[hybrid DFT (HSE06)] BaZrF6 (#67): theoretical direct band gap = 8.69 eV
[DFT (r2SCAN)] NaCoGeO4 (#36): average volume per atom = 9 Å^3/atom
[DFT (r2SCAN)] LiGaSn (#186): formation enthalpy = -0.3 eV atom⁻¹
[r2SCAN+D4] ordered Hg0.75Zn0.25I (#2): volumetric mass density = 6.76 g/cc, energy relative to competing phases = 22 meV per atom